Calculations on P-3m1 SnS2(0001) on P63/m Ca5P3O12F(0001) with r²SCAN+rVV10 yield a W_sep of 0.293 J/m2, a minimum interfacial distance of 3.04 Å and an interface dipole Δ of 0.0433 eV.
With r²SCAN+rVV10 with HSE06 band edges, we obtain for the InGaO3(0001)/hexagonal BN(0001) interface a valence band offset of InGaO3 with respect to BN of -2.79 eV and a conduction band offset of InGaO3 with respect to BN of -5.01 eV.